{"compound": "transition state of the gas-phase reaction Hf(CH3O)(MeCp)2(CH3) + HOSiH2OSiH2OH → Hf(OSiH2OSiH2OH)(MeCp)2(CH3) + CH3OH", "system": "singlet path; path: proton relay through the neighboring OH; second reactant: a molecular model of a pair of neighbouring silanols; surface modeled: silica", "method": "ωB97X-D3(BJ)", "forming Hf–O bond length [Å]": 2.28, "Mayer bond order of the forming Hf-O bond": 0.32, "hydrogen–oxygen distance in the shorter forming bond [Å]": 1.19, "Mayer BO of the shorter forming H-O bond": 0.50, "hydrogen–oxygen distance in the longer forming bond [Å]": 1.58, "H-O Mayer bond order of the longer forming bond": 0.20}
{"compound": "product complex of the gas-phase reaction Hf(N(CH3)2)3Cp + HOSiH2OSiH2OH → Hf(OSiH2OSiH2OH)(N(CH3)2)2Cp + HN(CH3)2", "system": "singlet; path: direct proton transfer from the second OH; second reactant: a molecular model of a pair of neighbouring silanols; surface modeled: silica", "method": "ωB97X-D3(BJ)", "Hf-O internuclear distance for the bond formed in going from reactants to products [Å]": 2.02, "Hf–O Mayer BO (bond made in the reaction)": 0.82, "H-N internuclear distance for the bond formed in going from reactants to products [Å]": 1.02, "H–N Mayer BO (bond made in the reaction)": 0.94, "H-O internuclear distance for the bond formed in going from reactants to products [Å]": 1.00, "H–O Mayer BO (bond made in the reaction)": 0.81}